Calculations on CH₃CH₂CH₃ on the (321) surface of molybdenum with optB88-vdW//rev-vdW-DF2 (remark: the same calculation in rev-vdW-DF2 missed its lab check) yield a surface binding energy of the adsorbate, Eb (negative if bound) of -0.54 eV and a ΔE_form (ref. CH₄(g) and H₂(g)) of 0.79 eV.

With RPBE-D3//r²SCAN+rVV10, we obtain for 1,2,4-triazole adsorbed on bare α-MoO3(010) (coverage 0.77 per nm², intact) an adsorption energy, negative when adsorption is favourable of -0.30 eV.

Calculations on CH₃-precovered (5.6 nm⁻²), Al-terminated RuAl(100) with adsorbed RuF₄ (1.07 nm² cell) with rev-vdW-DF2 (remark: this method missed its lab check on clean surfaces; the layer rearranges into a higher form than its reference, and a lower one may exist) yield a surface binding energy of the adsorbate, Eb (negative if bound) of -6.99 eV and an adsorption energy relative to that on the clean surface (positive = destabilized) of 1.40 eV.

Calculations on CH₃F adsorbed on Ni-terminated δ-Ni₂Si(100) (axes b < a < c) with rev-vdW-DF2 (remark: this method missed its lab check) yield a surface binding energy of the adsorbate, Eb (negative if bound) of -0.37 eV and an energy of formation from CH₄(g), HF(g) and H₂(g) of 0.74 eV.

Calculations on HfI₄-adsorbed hydroxylated m-HfO₂ (-111) surface, 2.3 bridging and 2.3 terminal OH groups/nm² (coverage 0.76 per nm², intact) with RPBE-D3//r²SCAN+rVV10 (remark: not checked against measurements; at best metastable, as a reacted form is lower in r2SCAN+rVV10; a bond of the surface opens) yield an adsorption energy, negative when adsorption is favourable of -2.38 eV.

With RPBE//rev-vdW-DF2, we obtain for SiBr3CH3 adsorbed on Si-terminated hexagonal MoSi2(10-11) (remark: the same calculation in rev-vdW-DF2 missed its lab check) a surface binding energy of the adsorbate, Eb (negative if bound) of 0.23 eV and a reaction energy of formation from gaseous CH₄, SiH₄, HBr and H₂ of -1.63 eV.

Calculations on CO on the bare (110) surface of rutile SnO₂ (coverage 0.78 per nm², intact) with r²SCAN+rVV10 (remark: electrons probably enter the slab's conduction band, so it's sensitive to the cell and method; a lower structure may have been missed; depends on the slab's thickness; a bond of the surface opens) yield an adsorption energy, negative when adsorption is favourable of -0.67 eV.

Calculations on SiI₄ adsorbate on Si(111) with a complete Si–H termination layer (coverage 0.87 per nm², intact) with rev-vdW-DF2//r²SCAN+rVV10 (remark: not checked against measurements) yield an adsorption energy, negative when adsorption is favourable of -0.43 eV.